Calculations on Zr2Fe3Ge (P63/mmc) (-1.2% biaxial strain in the (0001) plane) with LDA yield a volume of 14 Å³ per atom.